DFT results

crystal	system	theory	remark	one third of the trace of the 17O hyperfine tensor A, atom with the most spin, charge state +1 [MHz]
O vacancy with 2 La in place of 2 Hf beside it near the interface of amorphous HfO2 on monolayer MoS2	1.1 Å deep in a-HfO$_2$, measured from interface 1	HSE06+D3(BJ)	one site in one model; the defect moves or rebonds away from this site; this method missed its lab check	-110.3
interstitial O near the interface of amorphous Al2O3 on amorphous In3GaZn2O8	3.6 Å into the amorphous Al2O3 from interface 1, bonded to 1 Al + 1 In + 1 O at charge +1, bonded to 3 Al at charge -2	HSE06	one site in one model; its depth differs with its charge; this method missed its lab check	-50.4
Ga-site Al near the a-Al$_2$O$_3$/a-InGaZnO$_4$ interface	5-coordinated site (all O) in amorphous InGaZnO$_4$, 2.2 Å away from interface 1	HSE06	one site in one model; this method missed its lab check	-71.0